{"compound": "NiAs-type IrSb", "method": "DFT (r2SCAN)", "density of states within about 0.2 eV of the Fermi energy [states/eV per atom]": 0.440, "average vF [10⁵ m/s]": 8.046}
{"compound": "V4InAlC2", "space_group": "P-6m2", "method": "DFT (r2SCAN)", "density of states within about 0.2 eV of the Fermi energy [states/eV per atom]": 0.602}
{"compound": "In4PtSr(110) surface", "space_group": "Cmcm, orthorhombic", "system": "13.2 Å thin film", "method": "hybrid DFT (HSE06)", "density of states within about 0.2 eV of the Fermi energy [states/eV per atom]": 0.354}
{"compound": "Ir2SrAs2(100) surface", "space_group": "I4/mmm, tetragonal", "system": "4.0 Å thin film", "method": "DFT (LDA)", "density of states within about 0.2 eV of the Fermi energy [states/eV per atom]": 0.935}